Calculated properties

At the r2SCAN+rVV10 level, the reaction O-H* + O-Nb(NtBu)(NEt2)2* → (O)2Nb(NtBu)(NEt2)* + HNEt2 (later ligand exchange; following O-H* + Nb(NtBu)(NEt2)3 → O-Nb(NtBu)(NEt2)2* + HNEt2; the grafted Nb is bonded to one O of the surface) on OH-covered a-SiO2 with 4.1 OH sites per nm² (computational cell spanning 1.45 nm^2) (remark: one patch of a glass that a learned potential made; so low a frequency is only rough) shows a lower bound on the imaginary frequency of the transition state of 68 cm^-1. At the HSE06 on r2SCAN geometries (VASP) level, Li interstitial at the (111) intrinsic stacking fault in cubic InP (indium(III) phosphide) in F-43m (charge state +1, relative to its most stable bulk site on the lower-energy side of the polar fault) (remark: not checked against measurements; uncertain by about 0.005 eV from the potential step across the fault) shows a relative energy of the site coordinated by 3 P, 2.1 Å from the fault centre towards the cation-terminated face of 0.199 eV and a relative energy of the site coordinated by 4 P, 5.6 Å from the fault centre towards the cation-terminated face of -0.003 eV.